Calculated properties

Compound & Space group & System & Theory & Q_Bader(Ar), q = +2 [e] & Q_Bader(Ar), q = 0 [e] \\
\hline
rhombohedral lanthanum aluminate & R-3c & Ar interstitial defect (Ar_i) & r²SCAN & -0.10 & -0.06 \\